Simulation summary

[r²SCAN+U] Cs2KFeF6 double perovskite: magnetisation = 0.32 T